crystal & symmetry & system & method & remark & result \\
\hline
the reaction AlH(CH3)2* → AlH(CH3)* + CH3* on Al/Ni-terminated NiAl(110) precovered with 3.2 CH2CHCH2 per nm² & - & 0.94 nm² cell & optB88-vdW//rev-vdW-DF2 & this method puts whole depositions too far uphill & reaction energy (each species adsorbed separately) 0.21 eV \\
Al diffusion along the coincidence interface of Ir(111) with Si-terminated 3C-SiC(111) & - & matched at 4:3 surface cells, rotated by 30°, SiC strained by 1.9% and 1.9% & PBEsol & the same calculation in r2SCAN missed its lab check; an idealized interface & energy of the substitutional Al above the most stable state of Al there 0.00 eV; energy of the pair of substitutional Al and a vacancy on Ir sites above the most stable state of Al there 1.45 eV \\
pristine Ni(111) & - & ordered monolayer of the alcohol C10H5F17O (R-OH → RO* + ½ H2, R = 1H,1H,2H,2H-perfluorodecyl), coverage 3.21 molecules nm⁻², 1 per surface cell & optB88-vdW on rev-vdW-DF2 geometries & not checked against measurements & reaction energy per molecule (from the uncoated surface and the gas, negative if favourable) -1.80 eV \\
reaction Mo(acac)3(g) + 3/4 (CH3)3CNH2(g) → Mo(s) + 3/4 CH3C(CH2)CH3(g) + 3/4 CH3CN(g) + 21/4 C2H4(g) + 3 CO2(g) & - & acac: acetylacetonate & rev-vdW-DF2 & this method missed its lab check, putting depositions too far uphill & electronic reaction energy 5.84 eV; reaction free energy with each gas at 1 bar (200 °C) -0.73 eV; reaction free energy with each gas at 1 bar (300 °C) -1.97 eV; reaction free energy with each gas at 1 bar (400 °C) -3.20 eV \\
gaseous AlCl2(NC4H8) & - & name: dichloro(pyrrolidino)aluminium & G0W0@ωB97X-D3(BJ)//ωB97X-D3(BJ) & not checked against measurements & binding energy of occupied level 8 (counted from the highest, with levels of like energy grouped) 12.5 eV; binding energy of occupied level 9 (counted from the highest, with levels of like energy grouped) 12.8 eV; binding energy of occupied level 10 (counted from the highest, with levels of like energy grouped) 13.3 eV; binding energy of occupied level 11 (counted from the highest, with levels of like energy grouped) 13.6 eV; binding energy of occupied level 12 (counted from the highest, with levels of like energy grouped) 14.3 eV; binding energy of occupied level 13 (counted from the highest, with levels of like energy grouped) 14.9 eV \\
α-cristobalite SiO$_{2}$(101) with 4.9 Q³ silanols/nm² & - & surface O atom (bonded to H and Si, and to Ni of the adsorbate; 0.4 Å below the adsorbate-free surface's top heavy atom) beside the adsorbed product of the step O-H* + Ni(iPr-amd)2 → O-Ni(iPr-amd)* + HiPr-amd (iPr-amd = N,N'-diisopropylacetamidinato), surface coverage 0.61 nm⁻² & HSE06 ΔSCF on r2SCAN+rVV10 geometries & its lab check passed, but had no case like this; the product may have lower forms & core-level O 1s binding energy (from the vacuum level of the adsorbate-free surface, calibrated to one measured line) 539.23 eV; core-level O 1s binding-energy shift (relative to the substrate's own line) 1.28 eV \\
pristine Cu(100) & - & F atom (bonded to 2 Cu of the surface) of adsorbed atomic F, surface coverage 0.99 nm⁻² & PBEsol ΔSCF on r2SCAN+rVV10 geometries & its lab check passed, but had no case like this & core-level F 1s binding energy (from the Fermi level, calibrated to one measured line) 682.89 eV \\
surface reaction cyclo[CCCHCHCH]* → CHCHCHCC* on a Ni$_{2}$Al$_{3}$(10$\bar{1}$1) surface terminated by Al & - & - & harmonic transition-state theory on rev-vdW-DF2 & this method missed its lab check on barriers & log10 of the forward rate constant in s⁻¹ (200 °C) -7.7; log10 of the forward rate constant in s⁻¹ (300 °C) -4.1; log10 of the forward rate constant in s⁻¹ (400 °C) -1.5; log10 of the backward rate constant in s⁻¹ (300 °C) 0.6 \\
amorphous LaAlO3 & - & reaction Al-O + NH3 → Al-NH2 + H-O of one molecule with one Al-O bond, at one 1.79 Å bond picked as typical, with the attacked Al bonded to 4 O, and the leaving O to 2 Al and 1 La at angles of 93° and 126° to the bond & rev-vdW-DF2 on r2SCAN+rVV10 geometries & barely checked against measurements; a learned potential made the glass; other bonds change too; probably about 0.2 eV too low, to judge by coupled cluster on molecules; the search is unsure in glasses with a metal; includes the molecule's move from another atom, where it may react more easily; the attacked bond doesn't fully break & activation barrier (from the molecule's lowest state beside the bond) 1.25 eV \\
isolated Ta adatom on Zr(0001) & - & - & transition-state theory on RPBE with PBEsol's prefactor & the same calculation in r2SCAN+rVV10 missed its lab check on barriers; the program warned about an electronic state; the slab's magnetism may be an artefact; the prefactor is assumed, and may be tenfold off & rate per path of exchange with a surface atom (25 °C) 0.46 s⁻¹; rate per path of exchange with a surface atom (100 °C) 140 s⁻¹; rate per path of exchange with a surface atom (250 °C) 100000 s⁻¹; rate per path of exchange with a surface atom (400 °C) 3.8e+06 s⁻¹ \\
4H-SiC & P63mc & Ge on Si's site next to Ti on Si's site, on the hexagonal site of Si and the quasi-cubic site of Si, net spin 0 μB at charge 0 and 1 μB at charge -1 & HSE06 + one-dimensional multiphonon theory & the pair isn't bound at some charges; such values missed their lab check badly, and real capture can be far faster & direct multiphonon capture cross-section at 300 K (electron capture at charge 0) 2.3e-17 cm²; direct multiphonon capture cross-section at 150 K (electron capture at charge 0) 3.3e-17 cm²; direct multiphonon capture cross-section at 450 K (electron capture at charge 0) 1.9e-17 cm²; direct multiphonon capture coefficient at 300 K (electron capture at charge 0) 4.6e-10 cm³/s; activation energy of the capture cross-section near 300 K (electron capture at charge 0) -0.01 eV \\
clean Si(111)-2×2 with adatoms & - & band of the Si-Ge stretch of GeH3 bonded to Si (mixed with the motion of the slab's own bonds; 2 modes per cell) at the reacting site after the step Ge2H6(g) → GeH3* + GeH3* (at an adatom and the nearest rest atom (bare Si and bare Si)), 1.5 nm² surface cell & rev-vdW-DF2 & the product may have lower forms; less sure, as it couples to atoms that were held & harmonic wavenumber (intensity-weighted mean) 420 cm-1 \\
As vacancy near the heterointerface of In$_{0.5}$Ga$_{0.5}$P grown pseudomorphically on GaAs(001) & - & 2.1 Å into the GaAs from interface 1, site bonded to 4 Ga & HISS & one site in one model; shallow levels aren't counted; the defect moves or rebonds away from this site & stable charge with the Fermi level at the VBM of GaAs 3 e; stable charge with the Fermi level at the CBM of GaAs -3 e \\
substitutional In on the Si sublattice with added H, close to the interface of SiO$_{2}$ on Si(001) (model 3) & - & 3.4 Å on the silicon side of interface no. 1 & TASK & one site in one model; shallow levels aren't counted & stable charge across the gap of Si 0.00 e \\
monoclinic hafnia & P2$_{1}$/c, no. 14 & $\mathrm{F_{O}}$-$\mathrm{Ti_{Hf}}$ associate, 3-coordinate O site, mean O–Hf bond length 2.08 Å, spin-only moments 1 μB (charge 0) and 2 μB (charge -1) & HSE06 & the host also self-traps holes; such values missed their lab check & emission width at 0 K (hole capture at charge -1) 0.57 eV \\
bare (10$\bar{1}$0) face of GaN & - & surface N atom (bonded to 3 Ga, and to Si of the adsorbate; 0.2 Å above the adsorbate-free surface's top heavy atom) beside reacted SiHCl3 (split into Cl2HSi (on Ga and N) and Cl (on Ga)), surface coverage 1.01 nm⁻² & PBEsol ΔSCF on r2SCAN+rVV10 geometries & its lab check passed, but had no case like this; other products may be lower & core-level N 1s binding energy (from the vacuum level of the adsorbate-free surface, calibrated to one measured line) 402.88 eV; core-level N 1s binding-energy shift (relative to the substrate's own line) 0.80 eV \\
diffusion of the pair of substitutional Mn and a vacancy on Al sites along the Σ5 (210)[001] symmetric tilt grain boundary in L12 Al3Sc & - & - & r²SCAN & not checked against measurements & migration barrier (along [001]) 1.00 eV; migration barrier (along [1-20]) 1.59 eV; migration barrier in the easiest direction minus the bulk's -0.19 eV; migration barrier in the easiest direction minus the bulk's, plus the segregation energy -1.66 eV \\
gaseous WF4Cl & - & name: chlorotetrafluorotungsten & G0W0@ωB97X-D3(BJ)//ωB97X-D3(BJ) & not checked against measurements & binding energy of occupied level 1 (counted from the highest, with levels of like energy grouped) 9.2 eV; binding energy of occupied level 2 (counted from the highest, with levels of like energy grouped) 12.9 eV; binding energy of occupied level 3 (counted from the highest, with levels of like energy grouped) 13.2 eV; binding energy of occupied level 4 (counted from the highest, with levels of like energy grouped) 13.4 eV; binding energy of occupied level 5 (counted from the highest, with levels of like energy grouped) 14.6 eV; binding energy of occupied level 6 (counted from the highest, with levels of like energy grouped) 14.9 eV \\
a-In-Ga-O (cation ratio In:Ga = 1:2) & - & O atom (neighbours Ga at 1.90 Å (which has 5 O), In at 2.04 Å (6 O), In at 2.07 Å (5 O); 3.62 Å from the defect) at an O vacancy (charge 0; the missing O was bonded to 1 In and 2 Ga; nearest metals Ga at 1.4 Å, Ga at 2.0 Å, In at 2.1 Å, Ga at 3.4 Å and Ga at 3.4 Å), 1 eV line broadening, absolute energy scale set by the measured peak of ZnO & r2SCAN with half a core hole & such values missed their lab check; a learned potential made the glass & onset of the O K-edge absorption (where the cross-section reaches 0.25 Mb) 531.29 eV; centroid of the O K-edge absorption (over 528 to 548 eV) 539.15 eV; peak energy of the O K-edge absorption (1st of 2 peaks) 532.4 eV; peak energy of the O K-edge absorption (2nd of 2 peaks) 538.3 eV \\
alpha-aluminum oxide & R$\bar{3}$c, no. 167 & $\mathrm{Na_{Al}}$, charge -1, spin 1/2, about C1 symmetry, nucleus: Al with 6 O at 1.78 to 2.03 Å, 1.96 Å from the atom with the most spin & HSE06 & the sign means little, as η is near 1 & quadrupole coupling eQVzz/h of ²⁷Al 4.42 MHz; field-gradient asymmetry η 0.93 \\
a regular Si-Si bond with added H and OH near the interface of SiO2 on Si0.5Ge0.5(001) strained to Si & - & 1.6 Å into the Si0.5Ge0.5 from interface 1 & r²SCAN & one site in one model; its depth differs with its charge; this method missed its lab check & Si-H bond length (charge state 0) 1.487 Å; harmonic Si-H stretch wavenumber (charge state 0) 2138 cm-1; anharmonic Si-H stretch wavenumber (charge state 0) 2051 cm-1; harmonic Si-D stretch wavenumber (charge state 0) 1538 cm-1; anharmonic Si-D stretch wavenumber (charge state 0) 1493 cm-1 \\
amorphous In-Ga-Zn-O (In:Ga:Zn = 10:1:1) & - & Ga atom (bonded to 4 O; 2.94 Å from the defect) at interstitial H (charge -1; as a hydroxyl; nearest metals In at 2.4 Å, In at 2.7 Å, In at 2.8 Å, Ga at 2.9 Å and In at 3.4 Å) & HSE06 on r2SCAN geometries & such values missed their lab check; a learned potential made the glass; the structure isn't a minimum in HSE06; it may ionize in a larger cell; metals trap two of the electrons, and in HSE06 such forms are almost never as stable as charge +1; includes a lasting rearrangement of the glass & quadrupole coupling C_Q of ⁷¹Ga -17.1 MHz \\
cubic indium(III) oxide & - & $\mathrm{Mg_{In}}$-$\mathrm{V_{In}}$ associate, In sites: CN = 6 to O, d$_{avg}$ = 2.18 Å, and CN = 6 to O, d$_{avg}$ = 2.19 Å, M = 0 μB (q = -2), 1 μB (q = -3), metastable at q = -2 & HISS & one charge is never the lowest (negative U); a lower electronic state was found; the pair isn't bound at some charges; such values missed their lab check & relaxation energy (charge -2, from the geometry of charge -3) 3.43 eV \\
parallel-plate capacitor of wurtzite-type Al$_{0.67}$Sc$_{0.33}$N(0001) with both Pt(111) plates grounded & - & 8 cation planes thick, ordered alloy with zigzag chains of the rarer cation, fcc Pt strained to fit the film, abrupt single-domain model, with Hf in place of all the outermost cations at its top interface, polarized toward the top interface, planes counted from the interface that the polarization points away from & r2SCAN+rVV10 & not checked against measurements & out-of-plane polar cation-anion offset in cation plane 7 0.47 Å; out-of-plane polar cation-anion offset in cation plane 8 0.91 Å \\
ferroelectric o-phase (Pca21) Hf$_{0.5}$Zr$_{0.5}$O$_{2}$ (001) layer between two grounded N-terminated TiN (111) contacts & - & 8 cation planes thick, ordered alloy, rock-salt TiN strained to fit the film, abrupt single-domain model, polarization counted from cubic fluorite, with 1 O added for each outermost cation at its top interface & PBEsol on r2SCAN+rVV10 geometries & not checked against measurements; an electrode reconstructed; sensitive to spin; such voltages were far off in lab checks, mostly with the wrong sign & built-in voltage (top electron barrier minus bottom, at zero displacement field) -0.19 V \\
a-In-Zn-O (cation ratio In:Zn = 1:5) & - & Zn atom (bonded to 4 O; 2.49 Å from the defect) at interstitial H (charge +1; as a hydroxyl; nearest metals Zn at 2.3 Å, Zn at 2.4 Å, Zn at 2.5 Å, Zn at 2.5 Å and Zn at 2.8 Å) & r²SCAN & not checked against measurements; a learned potential made the glass; without the cell's charged background, about 0.2 eV higher per unit of positive charge; with the core hole its sign may differ & initial-state Zn 1s binding-energy shift (relative to its element's mean in the defect-free film) 0.19 eV; initial-state Zn 1s binding-energy shift (relative to the same atom without the defect) 0.18 eV \\
2H-aluminum nitride & - & $\mathrm{Be_{Al}}$, in the q = -1 charge state & r²SCAN & such values missed their lab check, which had only other elements & initial-state Al 2p binding-energy shift from the perfect crystal (mean over 6 atoms 3.0 Å from the defect's centre) -0.58 eV; initial-state Al 2p binding-energy shift from the perfect crystal (mean over 5 atoms 3.1 Å from the defect's centre) -0.58 eV \\
titanium disilicide (TiSi$_{2}$) & Fddd, no. 70 & vacancy-mediated migration of osmium, substituting for Ti, as a complex with a vacant Ti site, axes ordered a < b < c & r²SCAN & - & Bader charge of Os (at the transition state) -1.66 e; magnetic moment of Os (at the transition state) 0 μB; relaxation volume (at the transition state) 4.2 Å³; shortest Os-Si distance (at the transition state) 2.25 Å \\
reaction Ir(C2H4)2(Cp)* → Ir(cyclo[CCHCHCHCH])(C2H4)2* + H* on Ir(211) precovered with 7.7 CO per nm² & - & supercell area of 1.82 nm² & harmonic transition-state theory on rev-vdW-DF2 & this method missed its lab check on clean surfaces' barriers; the barrier may be far too high, as the top wasn't joined to the reactant; no saddle, as the path falls straight to the products; may be too fast, as any rise to the separated fragments isn't counted & log10 of the forward rate constant in s⁻¹ (200 °C) 0.9; log10 of the forward rate constant in s⁻¹ (300 °C) 2.8; log10 of the forward rate constant in s⁻¹ (400 °C) 4.2 \\
a-Ga-Zn-O (cation ratio Ga:Zn = 1:2) & - & Zn atom (bonded to 4 O; 3.95 Å from the defect) at an O vacancy holding one H (charge +1; as H on metal; the missing O was bonded to 1 Ga and 2 Zn; nearest metals Ga at 1.8 Å, Zn at 1.9 Å, Zn at 2.6 Å, Zn at 3.4 Å and Ga at 3.4 Å) & r²SCAN & not checked against measurements; a learned potential made the glass; without the cell's charged background, about 0.2 eV higher per unit of positive charge; with the core hole its sign may differ & initial-state Zn 1s binding-energy shift (relative to its element's mean in the defect-free film) -0.16 eV; initial-state Zn 1s binding-energy shift (relative to the same atom without the defect) 0.03 eV \\
gaseous CCl2I2 & - & name: dichlorodiiodomethane & binary-encounter-Bethe (BEB) theory on Hartree-Fock orbitals with an ωB97M-V threshold & this method missed its lab check & peak total electron-impact ionization cross section 17.6 Å² \\
amorphous In-Zn oxide (In:Zn = 1:3) & - & Zn atom (bonded to 4 O; to 3 O without the defect; 2.41 Å from the defect) at interstitial H (charge -1; as a hydroxyl; nearest metals Zn at 2.4 Å, Zn at 2.4 Å, Zn at 2.7 Å, Zn at 2.8 Å and Zn at 2.9 Å) & r²SCAN & such values missed their lab check; a learned potential made the glass; it may ionize in a larger cell; metals trap two of the electrons, and in HSE06 such forms are almost never as stable as charge +1; includes a lasting rearrangement of the glass & quadrupole coupling C_Q of ⁶⁷Zn 28.5 MHz; field-gradient asymmetry η 0.40 \\